Simulation summary

Ti4Ta4Mo3 (C2/m, #12) | r2SCAN | density of states at the Fermi level: 0.97 per eV per atom
Hf3Pd2Pt (P21/m, #11) | r2SCAN | density of states at the Fermi level: 0.62 per eV per atom
TiVSb (Pmmn, #59) | r2SCAN | density of states at the Fermi level: 0.41 per eV per atom
La2CuGa3 (Fmmm, #69) | r2SCAN | density of states at the Fermi level: 0.74 per eV per atom
La2AuZn3Al4 (P-4m2) | r2SCAN | density of states at the Fermi level: 0.33 per eV per atom
CaAu12In6 (R-3, #148) | r2SCAN | density of states at the Fermi level: 0.31 per eV per atom
Sr5LaIn6 (Cmmm, #65) | r2SCAN | density of states at the Fermi level: 0.54 per eV per atom
Ba2ScMg2Bi4 (C2/m, #12) | r²SCAN+rVV10 | density of states at the Fermi level: 0.16 per eV per atom
VFe6Sn (P4/mmm, #123) | r2SCAN | density of states at the Fermi level: 0.70 per eV per atom
Mg15Bi (P-6m2, #187) | r2SCAN | density of states at the Fermi level: 0.37 per eV per atom
SrCa2Cu2Si2 (R-3m, #166) | r2SCAN | density of states at the Fermi level: 0.32 per eV per atom
MgIn4Bi3 (P-1) | r²SCAN+rVV10 | density of states at the Fermi level: 0.36 per eV per atom